First-principles data

According to r2SCAN meta-GGA, Ge3MoN3 (No. 194) has a calculated electronic band gap of 0.0 eV.
At the GW (G0W0 from r2SCAN) level, Ba4Sb2O9 (No. 14) (start: r²SCAN) shows a calculated electronic band gap of 4.2 eV.
At the r2SCAN meta-GGA level, BaIr2O5 (No. 2) shows an average volume per atom of 15 Å^3/atom.
According to r2SCAN meta-GGA, Li8Zn2Ni6O15 (I4/mmm) has an average volume per atom of 8 Å^3/atom.
According to r2SCAN+rVV10, Pd2AuGaO5 (No. 11) has a calculated electronic band gap of 0.4 eV.
According to r2SCAN+U, Sr3NiO5 (No. 123) has a max. atomic moment of 0.80 μ_B, a saturation magnetic polarisation Js of 0.00 T, a magnitude of the spin polarization at the Fermi level of 96 % and an energy by which FM order is favored over the best competing order of 6 meV per magnetic atom.
According to r2SCAN meta-GGA, MnFe3B2 (No. 59) has a max. atomic moment of 2.80 μ_B, a saturation magnetic polarisation Js of 1.96 T, a magnitude of the spin polarization at the Fermi level of 2 % and an energy by which FM order is favored over the best competing order of 21 meV per magnetic atom.
According to r2SCAN meta-GGA, NaSr3Nb6W3Te3O36 (P1) has a total magnetic moment per atom of 0.0 μ_B/atom.
According to HSEsol, BaMg2Sb2 (No. 164) has a ΔEf of -0.9 eV/atom.
According to r2SCAN meta-GGA, In2N (No. 156) has a ΔEf of -0.1 eV/atom.
At the r2SCAN+U level, iron(III) antimonate (No. 109) shows an incompressibility of 206 GPa.
At the r2SCAN meta-GGA level, the (01-12) surface plane of Cd3AsI3 (No. 160) shows a surface energy γ of 0.1 J/m².
At the r2SCAN meta-GGA level, Sr2NbN3 (No. 15) (no spin) shows a calculated smallest direct gap of 2.77 eV.
At the r2SCAN meta-GGA level, the (102) surface of Mn2GaGe (P4/mmm) shows a surface energy γ of 1.0 J/m².
At the r2SCAN meta-GGA level, Ti4Ta2C5 (C2/m) shows an incompressibility of 231 GPa.
According to r2SCAN meta-GGA, the (105) surface of LiCu2NbS4 (I-4) has a surface energy γ of 0.3 J/m².
At the r2SCAN meta-GGA level, BaMoAgP3 (No. 2) shows an average volume per atom of 21 Å^3/atom.
At the r2SCAN+U+rVV10 level, Cr2SnO5 (No. 14) shows an average volume per atom of 10 Å^3/atom.
At the r2SCAN meta-GGA level, the (100) surface plane of TlAg2AsS4 (No. 121) shows a surface energy γ of 0.2 J/m².
At the r2SCAN+rVV10 level, Si3S4 (No. 5) shows a ρ_calc of 2.33 g/cm^3, a signed distance to the hull of all other phases (positive above) of 31 meV per atom and an atomisation energy per atom of 4.44 eV/atom.
According to r2SCAN meta-GGA, TaN (P-62m) has a total magnetic moment per atom of 0.0 μ_B/atom.
According to r2SCAN+U, Y2Cu2O5 (No. 59) has a total magnetic moment per atom of 0.0 μ_B/atom.
At the r2SCAN+rVV10 level, Ga2SiTe (No. 122) shows an average volume per atom of 25 Å^3/atom.
At the r2SCAN+rVV10 level, Zn3O2S (Cc) shows a total magnetic moment per atom of 0.0 μ_B/atom.